{"formula": "ZrRuNiGa", "sg": "F-43m", "xc": "PBEsol", "formation energy [eV/atom]": -0.50}
{"formula": "cubic Zr3ZnN", "sg": "Pm-3m", "xc": "PBEsol", "volume [Å³/atom]": 17.0}
{"formula": "Cs2SN2", "sg": "R-3m", "xc": "PBEsol", "lowest optical phonon at the zone centre (negative if imaginary) [cm⁻¹]": 62.93}
{"formula": "tetragonal K2TlTaSe4", "sg": "I-42m", "case": "-1.2% biaxial strain in the (001) plane", "xc": "r2SCAN+D3(BJ)+SOC", "energy relative to the unstrained cell [meV/atom]": 1.346, "mean in-plane stress, positive in tension [GPa]": -0.596}
{"formula": "orthorhombic Nb3Mo3RuIr", "sg": "Pmm2", "xc": "PBEsol", "remark": "without LO-TO splitting", "highest zone-center phonon [cm-1]": 322}
{"formula": "tetragonal Sc2AlN3", "sg": "I4/mmm", "case": "+1.5% uniaxial strain along [001]", "xc": "PET-MAD-S 1.6 (machine-learned potential)", "remark": "without LO-TO splitting", "highest zone-center phonon [cm-1]": 707}
{"formula": "GeSi3O8", "sg": "Cmmm", "xc": "PBEsol0", "calculated smallest direct gap [eV]": 6.877}
{"formula": "RbTaSe2", "sg": "P-6m2", "xc": "optB88-vdW", "formation energy [eV/atom]": -0.98}